PBEsol gives a sheet of Hf2SnS3Se3 a mixing energy relative to isostructural SnSSe and HfSSe sheets of 54.65 meV per atom.